With PBEsol, we obtain for the (11-20) surface of PdNi5 [P-3m1] (7.6 Å film) a surface energy of 2.31 J/m².
With r2SCAN, we obtain for La<sub>2</sub>ZnGa<sub>2</sub> [C2/m, monoclinic] a volume of 24.6 Å³ per atom.